Computed values

TiO2-ZrO2-SiO2 glass (molar ratio 65:27:8) by r²SCAN+rVV10 (remark: a learned potential made the glass) → density 4.32 g cm⁻³
Si0.69Al0.2Zr0.11O1.14N0.51 glass by r²SCAN+rVV10 (remark: a learned potential made the glass) → density 3.07 g cm⁻³
Te74As14Se12 glass by r²SCAN+rVV10 (remark: a learned potential made the glass) → density 5.42 g cm⁻³
Si0.61Al0.29Sc0.1O1.22N0.39 glass by a learned potential → density 2.737 g cm⁻³, atomic number density 79.044 atoms/nm³, average coordination number of the cations 4.227
In2O3–Ga2O3–SiO2 glass (48.2 mol% In2O3, 33.6 mol% Ga2O3, 18.2 mol% SiO2) by r²SCAN+rVV10 (remark: a learned potential made the glass) → density 5.885 g cm⁻³, E-modulus 101.778 GPa, average coordination number of the cations 5.113, mean bond length 2.031 Å, formation energy relative to the pure elements -1.996 eV per atom
Al2O3–La2O3–SiO2 glass (47 mol% Al2O3, 27 mol% La2O3, 26.1 mol% SiO2) by r²SCAN+rVV10 (remark: a learned potential made the glass) → density 4.19 g cm⁻³
Si0.78Y0.22O0.37N1.01 glass by r²SCAN+rVV10 (remark: a learned potential made the glass) → density 3.57 g cm⁻³
Ti62N26Zn12 glass by r2SCAN (remark: a learned potential made the glass; some cells are partly ordered) → density 5.07 g cm⁻³
ZrO2–Ta2O5–HfO2 glass (62.4 mol% ZrO2, 15.6 mol% Ta2O5, 22 mol% HfO2) by r²SCAN+rVV10 (remark: a learned potential made the glass) → density 7.05 g cm⁻³
amorphous Ta95La5 oxide by r²SCAN+rVV10 (remark: a learned potential made the glass) → density 7.555 g cm⁻³, E-modulus 81.631 GPa, average coordination number of the cations 5.724, mean bond length 1.994 Å, formation energy relative to the pure elements -3.062 eV per atom
non-crystalline Fe76Hf16Cr8 by r2SCAN (remark: a learned potential made the glass) → density 9.22 g cm⁻³
amorphous Fe48P25Co22Si5 by r2SCAN (remark: a learned potential made the glass) → density 7.09 g cm⁻³
Se47.2S32.8As20 glass by a learned potential → density 3.485 g cm⁻³, atomic number density 33.430 atoms/nm³, ⟨r⟩ 2.203
amorphous In79Sn13Ga8 oxide by r²SCAN+rVV10 (remark: a learned potential made the glass) → density 6.77 g cm⁻³
S48As39Ge7Si6 glass by a learned potential → density 3.027 g cm⁻³, atomic number density 35.482 atoms/nm³, ⟨r⟩ 2.655
S56Sb44 glass by r²SCAN+rVV10 (remark: a learned potential made the glass) → density 4.204 g cm⁻³, E-modulus 19.952 GPa, ⟨CN⟩ 2.530, mean bond length 2.531 Å, formation energy relative to the pure elements -0.181 eV per atom
amorphous Al67La33 oxide by r²SCAN+rVV10 (remark: a learned potential made the glass) → density 4.43 g cm⁻³
amorphous As29Se53Te18 by r²SCAN+rVV10 (remark: a learned potential made the glass) → density 4.707 g cm⁻³, E-modulus 15.790 GPa, ⟨CN⟩ 2.323, mean bond length 2.486 Å, formation energy relative to the pure elements 0.009 eV per atom
HfO2-Ta2O5-SiO2 glass (molar ratio 88.3:6.4:5.3) by r²SCAN+rVV10 (remark: a learned potential made the glass) → density 8.947 g cm⁻³, E-modulus 142.765 GPa, average coordination number of the cations 6.264, mean bond length 2.081 Å, formation energy relative to the pure elements -3.599 eV per atom
Si0.61La0.34Al0.05O1.34N0.31 glass by r²SCAN+rVV10 (remark: a learned potential made the glass) → density 4.19 g cm⁻³
HfO2–Al2O3–ZrO2 glass (69 mol% HfO2, 17 mol% Al2O3, 14 mol% ZrO2) by r²SCAN+rVV10 (remark: a learned potential made the glass) → density 7.53 g cm⁻³
amorphous La50Pb19Hf17Bi14 oxide by r²SCAN+rVV10 (remark: a learned potential made the glass) → density 7.49 g cm⁻³
Si0.9Al0.1O0.13N1.21 glass by r²SCAN+rVV10 (remark: a learned potential made the glass) → density 3.01 g cm⁻³
Se62Si38 glass by r²SCAN+rVV10 (remark: a learned potential made the glass) → density 3.20 g cm⁻³
Al2O3–La2O3–Y2O3–TiO2 glass (46.7 mol% Al2O3, 28 mol% La2O3, 12.1 mol% Y2O3, 13.1 mol% TiO2) by r²SCAN+rVV10 (remark: a learned potential made the glass) → density 4.607 g cm⁻³, E-modulus 99.670 GPa, average coordination number of the cations 5.455, mean bond length 2.161 Å, formation energy relative to the pure elements -3.494 eV per atom
Ta2O5-HfO2 glass (molar ratio 75.4:24.6) by r²SCAN+rVV10 (remark: a learned potential made the glass) → density 7.442 g cm⁻³, E-modulus 91.895 GPa, average coordination number of the cations 5.707, mean bond length 1.976 Å, formation energy relative to the pure elements -3.099 eV per atom
amorphous Cu63P22Ni15 by r2SCAN (remark: a learned potential made the glass) → density 7.606 g cm⁻³, ⟨CN⟩ 11.207, mean bond length 2.516 Å, formation energy relative to the pure elements -0.081 eV per atom
amorphous Ge30Ga25Sn25W20 oxide by r²SCAN+rVV10 (remark: a learned potential made the glass) → density 5.21 g cm⁻³
SiO2-MgO-Y2O3 glass (molar ratio 80.8:15.5:3.6) by a learned potential → density 2.481 g cm⁻³, atomic number density 69.130 atoms/nm³, average coordination number of the cations 4.224
Ta0.45Si0.37Mg0.18O1.34N0.47 glass by a learned potential → density 5.303 g cm⁻³, atomic number density 72.234 atoms/nm³, average coordination number of the cations 4.742
Se44Ge37Sb19 glass by r²SCAN+rVV10 (remark: a learned potential made the glass) → density 5.02 g cm⁻³
S71Sb18Si11 glass by a learned potential → density 2.842 g cm⁻³, atomic number density 35.827 atoms/nm³